Within HSE06 ΔSCF, a Si atom (bonded to 4 Si at 2.35 to 2.42 Å; 2.3 Å from the defect's centre; 7.8 Å into the Si from the other interface) at a Si vacancy (charge -1; spin moment 1 μB; 9.3 Å into the Si from the interface) in a stack of (001)Si/Si3N4 structure (remark: atoms' shifts narrowly missed their lab check; one small model of the interface; the mean of any spin-split line; the frozen core made Si's shifts 12% too large in test molecules) is found to have a Si 2p core-level shift relative to the same atom in the defect-free structure of -0.40 eV.
A Si atom (bonded to 3 O at 1.61 to 1.65 Å and 1 Si at 2.53 Å; 1.3 Å from the defect's centre; 5.6 Å into the amorphous SiO2 from the other interface) at an O vacancy (charge 0; 5.6 Å into the amorphous SiO2 from the interface) in a stack of SiO2 on Si(001) (model 3) was studied in r2SCAN ΔSCF on HSE06 geometries (remark: atoms' shifts narrowly missed their lab check; one small model of the interface; the frozen core made Si's shifts 12% too large in test molecules), where its Si 2p core-level shift relative to the same atom in the defect-free structure equals -0.68 eV.
A Si atom (bonded to 1 F at 1.60 Å, 1 O at 1.65 Å, 1 Si at 2.32 Å and 1 Ge at 2.33 Å; bonded to the added F; 0.8 Å into the Si0.5Ge0.5 from the Si0.5Ge0.5/SiO2 interface at the channel's upper face) at a Si dangling bond (backed by one Ge, one O and one Si) with added F (charge 0; 0.2 Å into the Si0.5Ge0.5 from the Si0.5Ge0.5/SiO2 interface at the channel's upper face) in a stack of HfO2/SiO2/Si0.5Ge0.5(001) (channel strained to Si) was studied in HSE06 ΔSCF (remark: atoms' shifts narrowly missed their lab check; one small model of the interface; the alloy is an ordered stand-in; the frozen core made Si's shifts 12% too large in test molecules), where its shift in the silicon 2p core-electron binding energy from its mean inside the pristine Si0.5Ge0.5 equals 1.87 eV.
A Si atom (bonded to 4 O at 1.61 to 1.63 Å; 5.2 Å from the defect's centre; 1.4 Å into the amorphous SiO2 from the interface) at interstitial H (charge 0; spin moment 1 μB; 0.9 Å into the amorphous SiO2 from the interface) in a stack of SiO2 on Si0.75Ge0.25(001) strained to Si was studied in HSE06 ΔSCF (remark: atoms' shifts narrowly missed their lab check; one small model of the interface; the alloy is an ordered stand-in; the mean of any spin-split line; the frozen core made Si's shifts 12% too large in test molecules), where its Si 2p core-level shift relative to the same atom in the defect-free structure equals -0.02 eV.
Within PBEsol ΔSCF on HSE06 geometries, a Si atom (bonded to 3 O at 1.66 to 1.67 Å and 1 Hf at 3.08 Å; 1.4 Å from the defect's centre; 2.6 Å into the amorphous SiO2 from the Si/SiO2 interface at the channel's lower face) at an O vacancy (charge 0; 2.6 Å into the amorphous SiO2 from the SiO2/HfO2 interface nearest the channel's lower face) in a stack of HfO2 on SiO2/Si(001) (remark: atoms' shifts narrowly missed their lab check; one small model of the interface; the frozen core made Si's shifts 12% too large in test molecules; includes this model's interface dipole) is found to have a Si 2p binding energy shift with respect to the average in the interior of defect-free silicon of 1.27 eV, an initial-state part of ΔEB(Si 2p) w.r.t. the mean EB of interior sites in the Si with the defect absent of 0.10 eV and a final-state shift ΔEFS(Si 2p) from the mean line inside defect-free Si of 1.17 eV.
Within r2SCAN ΔSCF on HSE06 geometries, a Si atom (bonded to 3 O at 1.61 to 1.65 Å and 1 S at 2.13 Å; bonded to the added S; 0.2 Å into the amorphous SiO2 from the interface) at an O vacancy with added S (charge 0; 0.7 Å into the amorphous InGaZnO4 from the interface) in a stack of a-SiO2/a-InGaZnO4 stack (remark: atoms' shifts narrowly missed their lab check; one small model of the interface; the frozen core made Si's shifts 12% too large in test molecules) is found to have a Si 2p binding energy shift relative to the average inside the defect-free amorphous SiO2 of -0.77 eV.
A C antisite on the Si site paired with a C antisite on the Si site in 4H-SiC (4H polytype, charge +2, on the Si site with 4 C at 1.88 to 1.89 Å, atom: Si with 4 C at 1.86 to 1.96 Å, 2.9 Å from the defect) was studied in HSE06 ΔSCF on r2SCAN geometries (remark: such values missed their lab check; the frozen core may make Si's shifts 10 to 20% too large), where its silicon 2p core-electron binding energy minus its value at the same site in the defect-free lattice equals 0.89 eV and its Si 2p core-level binding energy shift relative to the average over Si sites in the perfect crystal equals 0.87 eV.
A Si atom (bonded to 3 Si at 2.34 to 2.42 Å; 2.3 Å from the defect's centre; 3.1 Å into the Si0.75Ge0.25 from the Si0.75Ge0.25/SiO2 interface at the channel's upper face) at a Si vacancy (charge -1; spin moment 1 μB; 1.7 Å into the Si0.75Ge0.25 from the Si0.75Ge0.25/SiO2 interface at the channel's upper face) in a stack of HfO2/SiO2/Si0.75Ge0.25(001) (channel strained to Si) was studied in HSE06 ΔSCF (remark: atoms' shifts narrowly missed their lab check; one small model of the interface; the alloy is an ordered stand-in; the mean of any spin-split line; atoms move off their sites; includes a move of the unpaired electrons, which photoemission may not show; the frozen core made Si's shifts 12% too large in test molecules), where its Si 2p core-level shift relative to the same atom in the defect-free structure equals -0.98 eV.
A Si atom (bonded to 4 C at 1.79 to 1.90 Å; bonded to the added C; 5.8 Å into the 4H-SiC from the interface at the Si face (0001) of 4H-SiC) at interstitial C (charge 0; spin moment 2 μB; 6.8 Å into the 4H-SiC from the interface at the Si face (0001) of 4H-SiC) in a stack of SiO2 on 4H-SiC(0001) and (000-1) was studied in HSE06 ΔSCF (remark: atoms' shifts narrowly missed their lab check; one small model of the interface; the mean of any spin-split line; the frozen core made Si's shifts 12% too large in test molecules), where its Si 2p core-level shift relative to the same atom in the defect-free structure equals -0.25 eV.
Within r2SCAN ΔSCF on HSE06 geometries, a Si atom (bonded to 4 O at 1.58 to 1.69 Å; 2.6 Å from the defect's centre; 0.9 Å into the amorphous SiO2 from the interface) at an O vacancy (charge +2; 0.4 Å into the orthorhombic Hf0.5Zr0.5O2 from the interface) in a stack of (100)-oriented orthorhombic Hf0.5Zr0.5O2 on amorphous SiO2 (remark: atoms' shifts narrowly missed their lab check; one small model of the interface; the alloy is an ordered stand-in; the frozen core made Si's shifts 12% too large in test molecules) is found to have a Si 2p core-level shift relative to the same atom in the defect-free structure of 0.79 eV.
Within PBEsol ΔSCF on HSE06 geometries, a Si atom (bonded to 2 N at 1.81 to 1.85 Å and 2 Si at 2.25 to 2.32 Å; 1.1 Å from the defect's centre; 3.7 Å into the amorphous Si3N4 from the interface at the N face (000-1) of Al0.25Ga0.75N) at an N vacancy (charge -1; 3.7 Å into the amorphous Si3N4 from the interface at the N face (000-1) of Al0.25Ga0.75N) in a stack of Al0.25Ga0.75N with Si3N4 films on its polar faces (remark: atoms' shifts narrowly missed their lab check; one small model of the interface; the frozen core made Si's shifts 12% too large in test molecules) is found to have a Si 2p core-level shift relative to the same atom in the defect-free structure of -1.58 eV, a Si 2p binding-energy shift excluding final-state screening, vs. the same atom with no defect of -1.24 eV and a final-state (screening) contribution to the Si 2p binding energy shift relative to the same atom in the defect-free structure of -0.34 eV.
Within PBEsol ΔSCF on HSE06 geometries, a Si atom (bonded to 1 Si at 2.36 Å and 2 Ge at 2.39 to 2.56 Å; 2.0 Å from the defect's centre; 3.5 Å into the Si0.5Ge0.5 from the interface) at a Ge vacancy (charge 0; 2.1 Å into the Si0.5Ge0.5 from the interface) in a stack of pseudomorphic Si0.5Ge0.5 on Si(001) (remark: atoms' shifts narrowly missed their lab check; one small model of the interface; the frozen core made Si's shifts 12% too large in test molecules) is found to have a shift in the silicon 2p core-electron binding energy from its mean inside the pristine Si0.5Ge0.5 of 0.00 eV, a Si 2p initial-state shift with respect to the average binding energy in the interior of the Si0.5Ge0.5 without the defect of 0.40 eV and a screening part of ΔBE(Si 2p) vs. avg. BE inside defect-free Si0.5Ge0.5 of -0.40 eV.
Within PBEsol ΔSCF on r2SCAN geometries, Si substituting for B paired with Si substituting for B in h-BN (at the measured lattice, charge 0, atom: Si with 4 N at 1.64 to 1.95 Å, part of the defect) (remark: such values missed their lab check; the frozen core may make Si's shifts 10 to 20% too large) is found to have a Si 2p core-level shift with respect to Si_B in the +1 charge state of -0.77 eV.
Ge substituting for Zr paired with Si substituting for Zr in monoclinic ZrO2 [P21/c, no. 14] (charge 0, atom: Si with 4 O at 1.65 to 1.71 Å, part of the defect) was studied in r2SCAN ΔSCF (remark: such values missed their lab check; the frozen core may make Si's shifts 10 to 20% too large), where its Si 2p core-level shift with respect to Si_Zr in the 0 charge state equals -0.19 eV, its initial-state contribution to the Si 2p core-level shift relative to substitutional Si on the Zr site in charge state 0 equals -0.22 eV and its Si 2p XPS shift due to final-state effects (referenced to silicon substituting for zirconium in the 0 charge state) equals 0.03 eV.
Within r2SCAN ΔSCF on HSE06 geometries, a Si atom (bonded to 3 O at 1.61 to 1.65 Å and 1 Si at 2.43 Å; 1.3 Å from the defect's centre; 5.3 Å into the amorphous SiO2 from the other interface) at an O vacancy (charge 0; 5.2 Å into the amorphous SiO2 from the interface) in a stack of SiO2 over Si3N4 (remark: atoms' shifts narrowly missed their lab check; one small model of the interface; the frozen core made Si's shifts 12% too large in test molecules) is found to have a Si 2p core-level shift relative to the same atom in the defect-free structure of -0.62 eV.
Within PBEsol ΔSCF on HSE06 geometries, a Si atom (bonded to 4 O at 1.60 to 1.61 Å; 5.2 Å into the amorphous SiO2 from the interface) in a stack of a-SiO2 on rutile SnO2(101) (remark: atoms' shifts narrowly missed their lab check; one small model of the interface; the frozen core made Si's shifts 12% too large in test molecules) is found to have a Si 2p binding energy shift relative to the average inside the amorphous SiO2 of -0.10 eV, a Si 2p BE shift due to initial-state effects, relative to the average BE inside the a-SiO2 layer of -0.12 eV and a Si 2p binding-energy shift due to final-state effects (reference: average line inside the amorphous SiO2 film) of 0.02 eV.
A Si atom (bonded to 1 H at 1.47 Å, 2 O at 1.61 to 1.62 Å and 1 N at 1.72 Å; 1.9 Å from the defect's centre; 4.6 Å into the amorphous Si4O5N2 from the other interface) at an O vacancy (charge +1; spin moment 1 μB; 4.7 Å into the amorphous Si4O5N2 from the interface) in a stack of (001)Si/Si4O5N2 structure was studied in r2SCAN ΔSCF on HSE06 geometries (remark: atoms' shifts narrowly missed their lab check; one small model of the interface; the mean of any spin-split line; atoms move off their sites; a bond of the stack has broken; the frozen core made Si's shifts 12% too large in test molecules; includes this model's interface dipole), where its Si 2p binding energy shift with respect to the average in the interior of defect-free silicon equals 3.44 eV.
Within r2SCAN ΔSCF, a substitutional Mg impurity paired with a substitutional Si impurity in C [Fd-3m, no. 227] (charge 0, atom: Si with 6 C at 1.82 to 2.27 Å and 1 Mg at 2.20 Å, part of the defect) (remark: such values missed their lab check; one k-point can split like atoms by about 0.3 eV; the frozen core may make Si's shifts 10 to 20% too large) is found to have a Si 2p core-level shift with respect to Si_C in the 0 charge state of 0.39 eV, an initial-state contribution to the Si 2p core-level shift relative to substitutional Si on the C site in charge state 0 of 0.79 eV and a Si 2p XPS shift due to final-state effects (referenced to silicon substituting for carbon in the 0 charge state) of -0.40 eV.
A Si atom (bonded to 1 Cl at 2.14 Å and 3 Si at 2.31 to 2.41 Å; bonded to the added Cl; 1.0 Å into the Si from the interface) at a Si dangling bond (backed by three Si) with added Cl (charge 0; at the interface) in a stack of (001)Si/HfO2 structure was studied in HSE06 ΔSCF (remark: atoms' shifts narrowly missed their lab check; one small model of the interface; the frozen core made Si's shifts 12% too large in test molecules), where its Si 2p core-level shift relative to the same atom in the defect-free structure equals 0.45 eV.
A Si atom (bonded to 3 O at 1.58 to 1.71 Å and 1 N at 1.82 Å; 2.7 Å from the defect's centre; 0.9 Å into the amorphous SiO2 from the interface) at an O vacancy (charge +2; 1.4 Å into the amorphous SiO2 from the interface) in a stack of GaN(1-100)–SiO2 interface structure was studied in HSE06 ΔSCF (remark: atoms' shifts narrowly missed their lab check; one small model of the interface; the frozen core made Si's shifts 12% too large in test molecules), where its Si 2p binding energy shift relative to the average inside the defect-free amorphous SiO2 equals 0.49 eV.
A Si atom (bonded to 3 O at 1.59 to 1.61 Å and 1 F at 1.63 Å; bonded to the added F; 1.3 Å into the amorphous SiO2 from the interface) at an O vacancy with added 2 F (charge 0; 0.5 Å into the amorphous HfO2 from the interface) in a stack of amorphous HfO2 on amorphous SiO2 was studied in HSE06 ΔSCF (remark: atoms' shifts narrowly missed their lab check; one small model of the interface; includes a wider rearrangement of the stack; the frozen core made Si's shifts 12% too large in test molecules), where its Si 2p binding energy shift relative to the average inside the defect-free amorphous SiO2 equals 0.93 eV.
A Si atom (bonded to 3 Si at 2.35 Å and 1 Ge at 2.39 Å; 2.4 Å from the defect's centre; 7.6 Å into the Si0.75Ge0.25 from the other interface) at interstitial H (charge -1; 7.8 Å into the Si0.75Ge0.25 from the interface) in a stack of pseudomorphic Si0.75Ge0.25 on Si(001) was studied in r2SCAN ΔSCF on HSE06 geometries (remark: atoms' shifts narrowly missed their lab check; one small model of the interface; the frozen core made Si's shifts 12% too large in test molecules), where its Si 2p core-level shift relative to the same atom in the defect-free structure equals -0.33 eV.
A Si atom (bonded to 3 O at 1.64 to 1.65 Å and 1 Si at 2.63 Å; 1.3 Å from the defect's centre; 3.1 Å into the amorphous SiO2 from the interface) at an O vacancy (charge 0; 3.0 Å into the amorphous SiO2 from the interface) in a stack of SiO2 on (001)-oriented Si0.5Ge0.5 strained to match the silicon lattice was studied in PBEsol ΔSCF on HSE06 geometries (remark: atoms' shifts narrowly missed their lab check; one small model of the interface; the alloy is an ordered stand-in; a final state kept from drawing electrons into an empty level; the frozen core made Si's shifts 12% too large in test molecules; includes this model's interface dipole), where its shift in the silicon 2p core-electron binding energy from its mean inside the pristine Si0.5Ge0.5 equals 3.42 eV, its Si 2p initial-state shift with respect to the average binding energy in the interior of the Si0.5Ge0.5 without the defect equals 1.74 eV and its screening part of ΔBE(Si 2p) vs. avg. BE inside defect-free Si0.5Ge0.5 equals 1.68 eV.
Within HSE06 ΔSCF on r2SCAN geometries, Sc substituting for Hf paired with Si substituting for Hf in ordered Hf0.5Zr0.5O2 [Pc, no. 7] (polar orthorhombic phase, Hf and Zr in alternate (001) planes, charge -1, atom: Si with 4 O at 1.65 to 1.69 Å, part of the defect) (remark: such values missed their lab check; the frozen core may make Si's shifts 10 to 20% too large) is found to have a Si 2p core-level shift with respect to Si_Hf in the 0 charge state of -0.25 eV.